PdSbPo (space group R3) by r²SCAN+rVV10 -> volumetric mass density 9.72 g/cm3, energy relative to the most stable decomposition products 5 meV per atom, cohesion energy 3.53 eV per atom, DOS at the Fermi level 0.43 per eV per atom
MgBeTe2 (space group I-42d) by r²SCAN+rVV10 -> volumetric mass density 4.37 g/cm3, energy relative to the most stable decomposition products 38 meV per atom, cohesion energy 3.38 eV per atom
ZrCl (space group P-3m1) by rev-vdW-DF2 -> volumetric mass density 4.79 g/cm3, energy relative to the most stable decomposition products 50 meV per atom, DOS at the Fermi level 0.70 per eV per atom
Ta2V3Ga (space group Amm2) by DFT (r2SCAN) -> volumetric mass density 10.74 g/cm3, cohesion energy 5.68 eV per atom, DOS at the Fermi level 0.559 per eV per atom
LiPCl6 (space group R-3) by DFT (r2SCAN) -> volumetric mass density 2.39 g/cm3, energy relative to the most stable decomposition products 137 meV per atom, cohesion energy 2.53 eV per atom
AgNbO3 (space group R-3c) by DFT (r2SCAN) -> volumetric mass density 6.82 g/cm3, cohesion energy 5.64 eV per atom; vs lab value: AgNbO3 (perovskite type): density = 6.782 g/cm³ (X-ray cell volume)
Ti2O2NI (space group P21/m) by optB86b-vdW -> volumetric mass density 4.21 g/cm3, energy relative to the most stable decomposition products 142 meV per atom, DOS at the Fermi level 0.45 per eV per atom
ThSi2-type YSi2 (space group I41/amd) by DFT (PBEsol) -> volumetric mass density 4.30 g/cm3, DOS at the Fermi level 0.45 per eV per atom; vs lab value: density = 4.39 g/cm³ (tetragonal, theoretical density)
In2Sn (space group I4/mmm) by DFT (r2SCAN) -> volumetric mass density 7.22 g/cm3, cohesion energy 2.61 eV per atom, DOS at the Fermi level 0.44 per eV per atom
CsNbWO6 (space group Cc) by DFT (r2SCAN) -> volumetric mass density 5.92 g/cm3, energy relative to the most stable decomposition products -33 meV per atom, cohesion energy 6.22 eV per atom
LuY3ZrIn3 (space group P-6c2) by DFT (r2SCAN) -> volumetric mass density 6.65 g/cm3, cohesion energy 4.18 eV per atom, DOS at the Fermi level 0.691 per eV per atom
K3SbS3 (space group R3m) by DFT (r2SCAN) -> volumetric mass density 2.60 g/cm3, energy relative to the most stable decomposition products 65 meV per atom, cohesion energy 3.10 eV per atom
Li6TiSi2O9 (space group Cmc21) by DFT (r2SCAN) -> volumetric mass density 2.64 g/cm3, energy relative to the most stable decomposition products 30 meV per atom
HfZrCl6 (space group P-31m) by r²SCAN+rVV10 -> volumetric mass density 3.87 g/cm3, energy relative to the most stable decomposition products 42 meV per atom, cohesion energy 4.63 eV per atom
In2Te3 (space group Imm2) by r²SCAN+rVV10 -> volumetric mass density 5.64 g/cm3, energy relative to the most stable decomposition products 2 meV per atom, cohesion energy 2.97 eV per atom; vs lab value: In2Te3 (F-43m): density = 5.8 g/cm³, cohesive energy = 2.72 eV per atom (heats of formation)
Sr3In2Ge (space group Cmcm) by r²SCAN+rVV10 -> volumetric mass density 4.72 g/cm3, energy relative to the most stable decomposition products 26 meV per atom, cohesion energy 3.15 eV per atom, DOS at the Fermi level 0.40 per eV per atom
Ba5Hf5Ge2S19 (space group P21) by r²SCAN+rVV10 -> volumetric mass density 5.23 g/cm3, cohesion energy 5.39 eV per atom
RbK2P (space group Fm-3m) by r²SCAN+rVV10 -> volumetric mass density 2.61 g/cm3, energy relative to the most stable decomposition products -2 meV per atom, cohesion energy 1.90 eV per atom
AlOCl (space group Pmmn) by r²SCAN+rVV10 -> volumetric mass density 2.95 g/cm3, energy relative to the most stable decomposition products 5 meV per atom, cohesion energy 5.33 eV per atom; vs lab value: density = 2.6 g/cm³ (powder, X-ray density, X-ray diffraction)
Sc2TiN3 (space group P-3m1) by DFT (r2SCAN) -> volumetric mass density 4.68 g/cm3, energy relative to the most stable decomposition products 1 meV per atom, cohesion energy 6.62 eV per atom, DOS at the Fermi level 0.22 per eV per atom
Li3Cu3P2 (space group R3m) by DFT (PBE) -> volumetric mass density 4.71 g/cm3, energy relative to the most stable decomposition products 101 meV per atom, cohesion energy 3.15 eV per atom, DOS at the Fermi level 0.02 per eV per atom
LaBeI (space group P-3m1) by DFT (PBE) -> volumetric mass density 4.70 g/cm3, energy relative to the most stable decomposition products 125 meV per atom, cohesion energy 3.73 eV per atom, DOS at the Fermi level 0.40 per eV per atom
Rb2HfI4Br2 (space group I4/mmm) by DFT (r2SCAN) -> volumetric mass density 4.58 g/cm3, energy relative to the most stable decomposition products 2 meV per atom, cohesion energy 3.28 eV per atom
Ca3Tl5Sb (space group P63/mcm) by DFT (r2SCAN) -> volumetric mass density 7.82 g/cm3, energy relative to the most stable decomposition products 130 meV per atom, cohesion energy 2.53 eV per atom, DOS at the Fermi level 0.42 per eV per atom
Bi2(CN2)3 (space group R-3c) by DFT (r2SCAN) -> volumetric mass density 4.48 g/cm3, energy relative to the most stable decomposition products 242 meV per atom, cohesion energy 4.86 eV per atom
LuRuH6 (space group I-4m2) by DFT (r2SCAN) -> volumetric mass density 6.04 g/cm3, cohesion energy 3.29 eV per atom
BaTiSi2O7 (space group P4bm) by DFT (r2SCAN) -> volumetric mass density 3.81 g/cm3, energy relative to the most stable decomposition products 21 meV per atom, cohesion energy 6.48 eV per atom
Sc3AgN (space group Pm-3m) by DFT (r2SCAN) -> volumetric mass density 4.93 g/cm3, energy relative to the most stable decomposition products 26 meV per atom, cohesion energy 4.95 eV per atom, DOS at the Fermi level 0.70 per eV per atom
KMgPO4 (space group Pna21) by r²SCAN+rVV10 -> volumetric mass density 2.60 g/cm3, energy relative to the most stable decomposition products 12 meV per atom, cohesion energy 5.27 eV per atom
CaYTl2 (space group Fm-3m) by DFT (r2SCAN) -> volumetric mass density 8.04 g/cm3, energy relative to the most stable decomposition products 30 meV per atom, cohesion energy 3.07 eV per atom, DOS at the Fermi level 0.53 per eV per atom
CsH2F3 (space group C2) by DFT (r2SCAN) -> volumetric mass density 3.17 g/cm3, energy relative to the most stable decomposition products 18 meV per atom, cohesion energy 3.52 eV per atom
BaHg2CdZn (space group P4/nmm) by DFT (r2SCAN) -> volumetric mass density 8.87 g/cm3, energy relative to the most stable decomposition products 37 meV per atom, cohesion energy 1.47 eV per atom, DOS at the Fermi level 0.62 per eV per atom